Calculations on the reaction Hf(HCOO)2* + HCOOH(g) → Hf(HCOO)3* + H* (on O) at a top Hf atom (originally bonded to 5 O) on amorphous HfO<sub>2</sub> at zero adsorbate coverage (surface area of 1.19 nm² per cell) with ωB97M-V//r2SCAN+rVV10 (remark: not checked against measurements; a state may be metastable; one patch of a glass that a learned potential made) yield a ΔE of ligand uptake of -0.87 eV.

Calculations on the reaction Al(C2H5)2* + F* + C2H6(g) → Al(C2H5)3* + HF(g) at a top Al atom (originally bonded to 3 O and 3 F) on fluorinated α-Al<sub>2</sub>O<sub>3</sub> (0001) surface with an F coverage of 15.3 nm⁻² (surface area of 1.37 nm² per cell) with HSE06-D3(BJ)//r2SCAN+rVV10 (remark: not checked against measurements) yield a ΔE of ligand uptake of 3.11 eV.

With RPBE//r2SCAN+rVV10, we obtain for the reaction Zr(OCH3)3* + F* + Si(CH3)3(OCH3)(g) → Zr(OCH3)4* + SiF(CH3)3(g) at a top Zr atom (originally bonded to already come out onto the surface, 6.4 Å from its site, and has 6 F) on fluorinated (-111) facet of m-ZrO<sub>2</sub> carrying 18.0 F per square nanometre (reconstructed surface, 1.33 nm² cell) (remark: not checked against measurements; includes a rearrangement of the surface; the surface has many rebuilt forms, and lower ones may exist; the surface is metastable, as it has a lower form) a ΔE of ligand uptake of -1.37 eV.

Calculations on the reaction Al(NMe2)* + F* + Ga(NMe2)3(g) → Al(NMe2)2* + GaF(NMe2)2(g) at the added Al atom (originally bonded to 5 F) on α-AlF<sub>3</sub>(01-12) + 1 AlF<sub>3</sub> (surface area of 1.92 nm² per cell) with HSE06-D3(BJ)//r2SCAN+rVV10 (remark: not checked against measurements) yield a ΔE of ligand uptake of 0.09 eV.

With rev-vdW-DF2//r2SCAN+rVV10, we obtain for the reaction Zn(OCH3)* + F* + CH3OH(g) → Zn(OCH3)2* + HF(g) at a top Zn atom (originally bonded to 4 F and 1 O) on fluorinated w-ZnO(10-10) (11.9 F/nm²) (surface area of 1.34 nm² per cell) (remark: not checked against measurements; the surface is metastable, as it has a lower form) a ΔE of ligand uptake of 0.10 eV.

With HSE06-D3(BJ)//r2SCAN+rVV10, we obtain for the reaction Hf(CH3)* + F* + CH4(g) → Hf(CH3)2* + HF(g) at a top Hf atom (originally bonded to 6 F) on HfF<sub>4</sub>(100) slab (surface area of 1.52 nm² per cell) (remark: not checked against measurements) a ΔE of ligand uptake of 2.48 eV.

Calculations on the reaction Hf* + F* + SiI4(g) → HfI* + SiFI3(g) at the added Hf atom (originally bonded to 6 F) on HfF4(100) with one added HfF4 unit (1.52 nm² cell) with rev-vdW-DF2//r2SCAN+rVV10 (remark: not checked against measurements) yield a ΔE of ligand uptake of -0.14 eV.